{"compound": "freestanding HfO2 membrane with (001) faces and 6 cation layers, derived from the antipolar orthorhombic Pbca polymorph", "system": "indexed to 10.0 Å × 5.2 Å × 5.0 Å, uncovered surfaces, 1 Si for Hf per 52 Å² of cell area, dopants in the outermost cation layer", "method": "one-shot HSE06 on r²SCAN+rVV10 orbitals and geometries", "remark": "the same calculation in r2SCAN+rVV10 missed its lab check", "segregation energy from the film's middle (negative if favorable) [eV per Si]": -2.308}